Computed values

formula & case & method & remark & result \\
\hline
amorphous In-Ga oxide (In:Ga = 1:2) & Ga atom (bonded to 4 O; 3.13 Å from the defect) at an O vacancy (charge +2; the missing O was bonded to 3 Ga; nearest metals Ga at 1.9 Å, Ga at 2.2 Å, Ga at 2.6 Å, In at 2.8 Å and Ga at 3.1 Å) & HSE06 on r2SCAN geometries & such values missed their lab check; a learned potential made the glass; includes a lasting rearrangement of the glass & gallium-71 quadrupolar coupling C_Q 26.0 MHz \\
In-Ga-Zn oxide (amorphous, 2:3:1 metal atomic ratio) & Ga atom (bonded to 4 O; 3.07 Å from the defect) at interstitial H (charge +1; as a hydroxyl; nearest metals Zn at 2.5 Å, In at 2.7 Å, Zn at 2.7 Å, In at 2.8 Å and Ga at 3.1 Å) & r²SCAN & such values missed their lab check; a learned potential made the glass; includes a lasting rearrangement of the glass & gallium-71 quadrupolar coupling C_Q -9.7 MHz; η$_{Q}$ 0.87 \\
amorphous In-Ga oxide (In:Ga = 2:1) & Ga atom (bonded to 5 O; 2.84 Å from the defect) at interstitial H (charge +1; as a hydroxyl; nearest metals Ga at 2.2 Å, Ga at 2.5 Å, In at 2.7 Å, In at 2.8 Å and Ga at 2.8 Å) & r²SCAN & such values missed their lab check; a learned potential made the glass & gallium-71 quadrupolar coupling C_Q -24.3 MHz; η$_{Q}$ 0.35 \\
amorphous oxide of Ga and Zn in the atomic ratio 2:1 & Ga atom (bonded to 4 O at 1.82 to 1.91 Å), pristine, quenched model 5 & LAK on r2SCAN geometries & such values missed their lab check; a learned potential made the glass & gallium-71 quadrupolar coupling C_Q 21.7 MHz \\
amorphous In-Ga-Zn oxide (In:Ga:Zn = 1:4:1) & Ga atom (bonded to 5 O; 3.22 Å from the defect) at interstitial H (charge -1; as a hydroxyl; nearest metals Ga at 2.5 Å, Ga at 2.5 Å, Ga at 2.7 Å, Ga at 2.9 Å and Zn at 2.9 Å) & HSE06 on r2SCAN geometries & such values missed their lab check; a learned potential made the glass; metals trap two of the electrons, and in HSE06 such forms are almost never as stable as charge +1; includes a lasting rearrangement of the glass & gallium-71 quadrupolar coupling C_Q 11.1 MHz \\
amorphous Ga$_{2}$O$_{3}$ & Ga atom (bonded to 4 O; 3.20 Å from the defect) at an O vacancy holding one H (charge -1; as H on metal; the missing O was bonded to 3 Ga; nearest metals Ga at 1.6 Å, Ga at 1.9 Å, Ga at 2.1 Å, Ga at 3.2 Å and Ga at 3.4 Å) & r²SCAN & such values missed their lab check; a learned potential made the glass; metals trap two of the electrons & gallium-71 quadrupolar coupling C_Q 11.2 MHz; η$_{Q}$ 0.54 \\
amorphous oxide of Ga and Zn in the atomic ratio 5:1 & Ga atom (bonded to 4 O; 3.95 Å from the defect) at an O vacancy (charge 0; the missing O was bonded to 3 Ga; nearest metals Ga at 1.4 Å, Ga at 1.6 Å, Ga at 2.0 Å, Ga at 2.8 Å and Zn at 3.1 Å) & r²SCAN & such values missed their lab check; a learned potential made the glass & gallium-71 quadrupolar coupling C_Q 12.7 MHz; η$_{Q}$ 0.63 \\
amorphous In-Ga oxide (In:Ga = 1:5) & Ga atom (bonded to 4 O; 3.75 Å from the defect) at interstitial H (charge -1; as H on metal; nearest metals Ga at 1.6 Å, Ga at 2.9 Å, In at 3.4 Å, In at 3.4 Å and Ga at 3.5 Å) & r²SCAN & such values missed their lab check; a learned potential made the glass; usually not the lowest form at this charge & gallium-71 quadrupolar coupling C_Q -14.9 MHz; η$_{Q}$ 0.57 \\
amorphous oxide of Ga and Zn in the atomic ratio 1:1 & Ga atom (bonded to 4 O at 1.81 to 1.87 Å) (the 3rd highest in coupling of 3 such), pristine, quenched model 8 & r2SCAN with semicore states & such values missed their lab check; a learned potential made the glass & gallium-71 quadrupolar coupling C_Q 10.3 MHz \\
In-Ga-Zn oxide (amorphous, 3:2:1 metal atomic ratio) & Ga atom (bonded to 4 O; 3.49 Å from the defect) at interstitial H (charge -1; as H on metal; nearest metals Zn at 1.8 Å, In at 1.8 Å, In at 2.7 Å, Zn at 3.3 Å and Zn at 3.3 Å) & LAK on r2SCAN geometries & such values missed their lab check; a learned potential made the glass; usually not the lowest form at this charge & gallium-71 quadrupolar coupling C_Q 15.3 MHz \\